Formula, Symmetry, Case, Theory, Remark, Result
Au4Bi4O4SeS3, #44, -, SevenNet-l3i5 (machine-learned potential), -, energy of formation -0.62 eV per atom
BaSe2O5, C2/c, "neutral Cu interstitial, 32-atom cell", HSE06+D3(BJ), -, calculated widest gap near the Fermi level 2.255 eV; calculated gap between filled and empty levels 2.255 eV; net spin moment of the cell 1 μB; largest spin moment on one atom 0.409 μB
Sr3Ru4Sn4, I-43m, "Pb substituting for Sn, 25% Pb", r²SCAN, -, density of states within about 0.4 eV of the Fermi level 0.667 states/eV per atom
Sc5SeS5, #12, "(100) surface, 10.9 Å film", r²SCAN, -, mean distance to the nearest neighbour 2.511 Å; distance between the film's outermost nuclei 9.560 Å; shortest distance between two atoms 2.420 Å
Sc3Ir2Cu, Cmmm, "neutral He interstitial, 24-atom cell, from the pure elements", HSE, doubtful: it includes the strain energy of another functional's geometry, defect formation energy 2.54 eV
Hf2Ta3Mo3C8, P1, "neutral Ta-on-Hf antisite (site 1 of 2), 32-atom cell, from the pure elements", PET-MAD-S 1.6 (machine-learned potential), -, defect formation energy 0.78 eV
Cu2HgSiSeTe3, #8, "(010) surface, 12.8 Å film", GGA-PBEsol, "doubtful: the cells may differ in a second way, such as a distortion that only some of them made, so their differences needn't come from the stated change", electron affinity 4.70 eV
Zn-Pt-Ag compound Zn2Pt19Ag15, #8, middle pair, GGA-PBEsol, -, density of states within about 0.4 eV of the Fermi level 0.709 states/eV per atom
Sc2Zr3C4, C2/m, "(001) surface, 14.1 Å film", vdW-DF2, -, work function 2.06 eV
RbO2F2, C2/m, "(010) surface, 6.6 Å film", v2-sregTM, -, density of states within about 0.2 eV of the Fermi level 0.377 states/eV per atom
Sb2CrS6, C2/m, "sheet, 1 layer", rVV10, -, cleavage energy 0.37 J/m²
Sc4ZnC2Bi, #187, -, r²SCAN, -, lattice constant a 3.378 Å; lattice constant c 14.63 Å
aluminum zirconium carbide Al4Zr2C5, #12, -, HSE, -, density of states within about 0.4 eV of the Fermi level 0.106 states/eV per atom
ZrCuAl, P-6m2, "neutral Zr vacancy (site 2 of 2), 36-atom cell, from the pure elements", HSE, doubtful: it includes the strain energy of another functional's geometry, defect formation energy 3.68 eV
lanthanum bismuth telluride La2BiTe, #166, "Br replacing Te, 1 in 7", MS-PBEl, -, density of states within about 0.4 eV of the Fermi level 0.496 states/eV per atom
lanthanum gold sulfide LaAuS2, #12, -, HSE, -, mean electron mass 0.44 electron masses